Q: What does r2SCAN+rVV10 give for Ta2Sn(110) in I4/mmm, tetragonal?
A: The work function Φ is 4.51 eV.

Q: What does r²SCAN give for Mn3Co(131) in Cmcm, orthorhombic?
A: The work function Φ is 3.85 eV.

Q: What does r2SCAN+rVV10 give for a (10-14) slab of silver antimony telluride (AgSbTe2) in R-3m, rhombohedral?
A: The work function Φ is 4.38 eV.

Q: What does r²SCAN give for HoMgSn(112) in I4/mmm, tetragonal?
A: The work function Φ is 4.07 eV.

Q: What does r2SCAN+rVV10 give for Ba3Sn2(301) in P4/mbm, tetragonal?
A: The work function Φ is 2.71 eV.

Task: estimate the r²SCAN result for Zr4InC2(023) in Cmcm, orthorhombic.
Answer: work function Φ 3.57 eV

Q: What does r²SCAN give for La4Zn2O(116) in I4/mmm, tetragonal?
A: The work function Φ is 2.44 eV.

Q: What does r²SCAN give for the (001) surface of KPd2Pb2 in I4/mmm?
A: The work function Φ is 2.40 eV.